DFT results

Ga3Al4N7 (space group C2/m), Pb_Al defect (site 2 of 2), 1 in 16
functional: DFT (r2SCAN)
unit-cell parameter a: 9.312 Å
unit-cell parameter b: 4.174 Å
c-axis length: 6.585 Å
mean dopant–neighbour distance over the 6 closest atoms: 2.270 Å
lattice volume change on a per-atom basis: 3.512 %

Cs2ZrCl4Br2 (space group C2/m), (110) surface, 12.7 Å film
functional: DFT (PBEsol)
E_vac − E_VBM: 6.0 eV

Sr2SCl2 (space group C2/m)
functional: vdW-DF2
average volume per atom: 31 Å³ per atom

WPd2 (space group Immm), neutral Pd vacancy, 27-atom cell, Pd-rich
functional: r2SCAN-L
remark: doubtful: it includes the strain energy of another functional's geometry
defect formation energy: 2.3 eV